Q: What does r²SCAN give for a periodically ordered alloy containing 1 C_N per 8 N lattice sites in AlN (aluminum nitride) (P63mc, No. 186) (wurtzite structure, neutral Al8N7C cell of symmetry Cm, in shear on (10-10) along [-12-10], other stresses relaxed) (remark: not checked against measurements; the cell distorts with no load, and only one orientation of that was followed; earlier instabilities weren't tested)?
A: The ideal shear strength τ_max (first peak of true stress vs. strain) is 17.2 GPa, the engineering shear strain at peak shear stress is 21 % and the change in ideal shear strength relative to the pure host is -13.5 %.

Task: estimate the r²SCAN result for TaN (tantalum mononitride) (P-6m2, No. 187) (WC-type crystal, [11-2-3] shear loading on (11-22), cell otherwise free to relax) (remark: this method missed its lab check).
Answer: ideal shear strength τ_max (first peak of true stress vs. strain) 52.4 GPa and normalized ideal shear strength τ_max/G 0.175

Q: What does RPBE give for LiTaO3 (lithium tantalate) (R3c, No. 161) (LiNbO3-type crystal, [1-100] shear loading on (0001), cell otherwise free to relax) (remark: the same calculation in r2SCAN missed its lab check)?
A: The ideal shear strength τ_max (first peak of true stress vs. strain) is 4.19 GPa.

Task: estimate the r²SCAN result for Si (silicon) (Fd-3m, No. 227) (under (111)[1-10] shear, all other stress components relaxed) (remark: this method missed its lab check).
Answer: ideal shear strength τ_max (first peak of true stress vs. strain) 10.4 GPa and normalized ideal shear strength τ_max/G 0.172

Task: estimate the RPBE result for a periodically ordered alloy containing 1 P_As per 4 As lattice sites in GaAs (gallium(III) arsenide) (F-43m, No. 216) (neutral Ga4As3P supercell, space group P-43m, (111)[11-2] shear, all other stress components relaxed) (remark: not checked against measurements; another distortion may set in much earlier; earlier instabilities weren't tested).
Answer: ideal shear strength τ_max (first peak of true stress vs. strain) 5.62 GPa, engineering shear strain at peak shear stress 31.5 % and change in ideal shear strength relative to the pure host 6.1 %